GGA-PBEsol run on ordered Mg0.5Zn0.5O in R-3m, neutral interstitial hydrogen (H_i), 28-atom supercell finished: maximum host-atom displacement = 0.227 Å
GGA-PBEsol run on Zr2NiZnGe2 (zirconium nickel zinc germanide) in Immm, (010) slab, t_film = 5.7 Å finished: nearest-neighbor distance averaged over all atoms = 2.573 Å, film thickness measured between the outermost atomic centers = 4.113 Å, minimum nearest-neighbour distance = 2.466 Å
MACE-MPA-0+D3(BJ) (machine-learned potential) run on Bi2Te2S in R-3m, sheet, 1 layer finished: energy of cleavage = 0.42 J m⁻²
HSE06@PBE run on (001) GeSiN2O surface in P2_1, t_film = 9.6 Å finished: calculated bandgap = 4.14 eV
PBEsol+D3(BJ) run on (11-20) InGaPAs surface in R3m, t_film = 8.3 Å finished: electron affinity = 3.79 eV
GGA-PBEsol run on Pt3PdGeSi3 in Pm, gallium substitutional on silicon (Ga_Si) (next to 2 Ge, 1 Pd and 5 Pt), doped with 16.7% gallium finished: lattice constant a = 5.616 Å, cell parameter along the b axis = 3.578 Å, lattice parameter c = 6.051 Å, mean distance between the dopant and its 8 nearest neighbours = 2.664 Å, relative variation of the volume per atom = 0.448 %
r²SCAN run on (110) TiTaGe2Si2 surface in F222, t_film = 6.3 Å finished: surface energy = 1.72 J m⁻²
GGA-PBEsol run on titania in Pnma finished: lattice constant a = 5.913 Å, cell parameter along the b axis = 3.719 Å, lattice parameter c = 9.031 Å
GGA-PBE run on CdTe, (110) film, about 12 Å thick finished: lattice constant a = 4.681 Å, cell parameter along the b axis = 6.619 Å, nearest-neighbor distance averaged over all atoms = 2.826 Å, vertical distance between the top and bottom atoms = 9.780 Å
GGA-PBE run on bismuth indate in R32 finished: calculated bandgap = 1.74 eV
HSE06@PBE run on LuYO3 in P3m1, (11-20) surface, 3.6 Å film finished: calculated bandgap = 4.29 eV
DFT-LDA run on HfZrWMo3 in R3m, neutral Mo-on-Hf antisite, 24-atom cell finished: electronic density of states near the Fermi level (within about 0.4 eV) = 0.641 states/eV per atom
PBE+D3(BJ) run on AgP2VSe6 in C2, sheet, 1 ML finished: electron affinity = 4.96 eV
GGA-PBEsol run on EuCoPdAl9 intermetallic in P-6m2, neutral palladium self-interstitial (Pd_i), 24-atom supercell finished: maximum host-atom displacement = 0.610 Å
GGA-PBEsol run on B2 rubidium iodide finished: lattice constant a = 4.352 Å
HSE06@PBE run on (11-20) GeSi2 surface in P-3m1, H-capped slab of thickness 3.9 Å finished: electron affinity = 2.66 eV